Simulation summary

orthorhombic Al2HfN3 (space group Cmc2_1) by r²SCAN -> magnetic moment per atom 0.00 Bohr magnetons per atom
triclinic In2TaO5 (space group P-1) by r²SCAN -> magnetic moment per atom 0.00 Bohr magnetons per atom
Ba3MgTe4 (space group P2/m) by r²SCAN -> magnetic moment per atom 0.00 Bohr magnetons per atom
monoclinic Si2Se3 (space group C2) by r2SCAN+rVV10 -> magnetic moment per atom 0.00 Bohr magnetons per atom
CuAu-I-type MnRh by PBEsol -> magnetic moment per atom 0.00 Bohr magnetons per atom
HgGa2S2 (space group C2/m) by r2SCAN+rVV10 -> magnetic moment per atom 0.00 Bohr magnetons per atom
SrAg2O2 (space group I41/amd) by r2SCANh -> magnetic moment per atom 0.00 Bohr magnetons per atom
monoclinic LaAl3Te6 (space group P2_1/c) by r2SCAN+rVV10 -> magnetic moment per atom 0.00 Bohr magnetons per atom
tetragonal FeGa2 (space group P4/mmm) by r²SCAN -> magnetic moment per atom 0.79 Bohr magnetons per atom
tetragonal CuOsO3 (space group I4_122) by r2SCAN+U -> magnetic moment per atom 0.00 Bohr magnetons per atom
cubic Sc2TiAl (space group Fm-3m) by r²SCAN -> magnetic moment per atom 0.00 Bohr magnetons per atom
orthorhombic Ba4YZnRuMoO12 (space group Pmmn) by r2SCAN+U+rVV10 -> magnetic moment per atom 0.00 Bohr magnetons per atom